Ru3Ge7 (space group Im-3m), neutral Ge vacancy (7-fold site), 40-atom cell, Ge-rich by r2SCAN => defect formation enthalpy ΔH_f 1.97 eV
hexagonal lanthanum tribromide, neutral O at an interstitial site (O_i), supercell size: 24 atoms, chemical potential limit: Br-rich by r2SCAN+rVV10 (remark: doubtful: it includes the strain energy of another functional's geometry) => defect formation enthalpy ΔH_f 0.19 eV
BaLaTe2 (space group P6_3/mmc, No. 194), neutral La self-interstitial (La_i), 32-atom supercell, elemental reference states by PBEsol => defect formation enthalpy ΔH_f 2.58 eV
Y5NiPb3 (space group P6_3/mcm, No. 193), neutral Y-on-Ni antisite defect (YNi), 36-atom supercell, elemental reference states by PBEsol => defect formation enthalpy ΔH_f 1.76 eV
Hf6Ir5Rh (space group P-1, No. 2), neutral Ir-on-Hf antisite defect (IrHf) (site 1 of 3), 24-atom supercell, elemental reference states by HSE06 (remark: doubtful: it includes the strain energy of another functional's geometry) => defect formation enthalpy ΔH_f 3.26 eV
Pd9Au2Ag (space group P4/mmm, No. 123), neutral Au vacancy defect (VAu), 24-atom supercell, elemental reference states by r2SCAN => defect formation enthalpy ΔH_f 1.58 eV
ordered In0.5Ga0.5N (space group Amm2, No. 38), neutral Ga vacancy defect (VGa) (site 2 of 2), 32-atom supercell, elemental reference states by PBEsol => defect formation enthalpy ΔH_f 7.41 eV
NbCoTe2 (space group P3m1), neutral Nb vacancy, 36-atom cell, from the pure elements by r2SCAN+rVV10 => defect formation enthalpy ΔH_f 2.67 eV
HfCu8In3 (space group P3m1, No. 156), neutral Cu vacancy defect (VCu) (site 1 of 4), 36-atom supercell, elemental reference states by PBEsol => defect formation enthalpy ΔH_f 1.18 eV
Sn7Si9 (space group Cm), neutral Sn vacancy (site 5 of 7), 48-atom cell, Si-rich by SOGGA11 (remark: doubtful: it includes the strain energy of another functional's geometry) => defect formation enthalpy ΔH_f 0.38 eV
Sn3Ge8Si (space group Pmm2, No. 25), neutral Sn vacancy defect (VSn) (next to 4 Ge), 24-atom supercell, elemental reference states by PBEsol => defect formation enthalpy ΔH_f 2.38 eV
AsS2, neutral S vacancy defect (VS) (next to 2 As) in a sheet, supercell size: 30 atoms, chemical potential limit: S-rich by LDA (remark: doubtful: it includes the strain energy of another functional's geometry) => defect formation enthalpy ΔH_f 1.18 eV
ordered Ga0.5Al0.5As0.5Sb0.5 (space group P3m1, No. 156), neutral Al-on-As antisite defect (AlAs), 36-atom supercell, elemental reference states by PBEsol => defect formation enthalpy ΔH_f 2.19 eV
V5B2P (space group I4/mcm, No. 140), neutral H at an interstitial site (H_i), 32-atom supercell, elemental reference states by MACE-MPA-0 (machine-learned potential) => defect formation enthalpy ΔH_f -0.44 eV
TiV3 (space group Fm-3m, No. 225), neutral vanadium vacancy defect (Va_V) (next to 4 Ti and 4 V), supercell size: 32 atoms, chemical potential limit: V-rich by r2SCAN => defect formation enthalpy ΔH_f 1.11 eV
WPt6In (space group P4/mmm, No. 123), neutral Pt vacancy defect (VPt) (next to 4 In and 8 Pt), 32-atom supercell, elemental reference states by SevenNet-0 (machine-learned potential) => defect formation enthalpy ΔH_f 0.86 eV
ordered Hf0.25Zr0.5Ti0.25N (space group P3m1, No. 156), neutral N vacancy defect (VN) (next to 2 N, 3 Ti and 3 Zr), 32-atom supercell, elemental reference states by PBEsol => defect formation enthalpy ΔH_f 3.16 eV
Cd5ZnS3Se3 (space group P3m1, No. 156), neutral Cd vacancy defect (VCd) (site 1 of 5), 36-atom supercell, elemental reference states by SevenNet-0 (machine-learned potential) => defect formation enthalpy ΔH_f 3.15 eV
TlAt (thallium(I) astatide) (space group Fm-3m, No. 225), neutral Tl vacancy defect (VTl), supercell size: 32 atoms, chemical potential limit: Tl-rich by TM (remark: doubtful: it includes the strain energy of another functional's geometry) => defect formation enthalpy ΔH_f 1.51 eV
MgInBi (space group Pnma, No. 62), neutral In-on-Bi antisite defect (InBi), 24-atom supercell, elemental reference states by PET-OMAD-S (machine-learned potential) => defect formation enthalpy ΔH_f 0.44 eV
ordered CdS0.5Se0.5 (space group R3m, No. 160), neutral Se-on-S antisite defect (SeS) (site 4 of 4), 48-atom supercell, elemental reference states by r2SCAN+rVV10 (remark: doubtful: it includes the strain energy of another functional's geometry) => defect formation enthalpy ΔH_f 0.18 eV
MoCoGa (space group I4mm, No. 107), neutral Ga vacancy defect (VGa), 27-atom supercell, elemental reference states by SevenNet-l3i5 (machine-learned potential) (remark: doubtful: it relaxed to a cell whose proportions differ from the given one's by over 8%) => defect formation enthalpy ΔH_f 1.93 eV
B1 scandium monophosphide, neutral P vacancy defect (VP), supercell size: 32 atoms, chemical potential limit: P-rich by r2SCAN => defect formation enthalpy ΔH_f 3.23 eV
ordered AlP0.5As0.5 (space group R-3m, No. 166), neutral As-on-P antisite defect (AsP), 32-atom supercell, elemental reference states by r2SCAN+SOC (remark: doubtful: it includes the strain energy of another functional's geometry) => defect formation enthalpy ΔH_f 0.27 eV
Ca2InBi5 (space group I4/mmm, No. 139), neutral Ca-on-In antisite defect (CaIn), 32-atom supercell, elemental reference states by HSE06 (remark: doubtful: it includes the strain energy of another functional's geometry) => defect formation enthalpy ΔH_f -1.22 eV
TiSi7C8 (space group Cm, No. 8), neutral Ti self-interstitial (Ti_i), 64-atom supercell, elemental reference states by AM05 (remark: doubtful: it includes the strain energy of another functional's geometry) => defect formation enthalpy ΔH_f 3.78 eV
BaSrSiO4 (space group P2_1/m, No. 11), neutral O vacancy defect (VO) (site 2 of 3), 56-atom supercell, elemental reference states by MACE-MPA-0+D3(BJ) (machine-learned potential) => defect formation enthalpy ΔH_f 6.15 eV
Ta2Mo13 (space group P-1), neutral Ta-on-Mo antisite (site 1 of 7), 30-atom cell, Mo-rich by PET-OMat-S (machine-learned potential) => defect formation enthalpy ΔH_f 0.02 eV
famatinite-type In0.25Ga0.75P (space group I-42m, No. 121), neutral In vacancy defect (VIn), 32-atom supercell, elemental reference states by PBEsol (remark: doubtful) => defect formation enthalpy ΔH_f 3.96 eV
Ca3GeN (space group Pm-3m), neutral N vacancy, 35-atom cell, from the pure elements by SevenNet-l3i5 (machine-learned potential) => defect formation enthalpy ΔH_f 1.25 eV
SnGe5Se3Te3 (space group Cm, No. 8), neutral Se-on-Ge antisite defect (SeGe) (site 5 of 5), 36-atom supercell, elemental reference states by MS-PBEl (remark: doubtful: it includes the strain energy of another functional's geometry) => defect formation enthalpy ΔH_f 0.98 eV
V2Pd (space group Fd-3m, No. 227), neutral vanadium-on-Pd antisite defect, supercell size: 24 atoms, chemical potential limit: V-rich by r2SCAN => defect formation enthalpy ΔH_f 0.36 eV